Simulation summary

r2SCAN meta-GGA gives RhSe$_2$ (space group Pnma, orthorhombic) an E$_f$ of -0.52 eV per atom.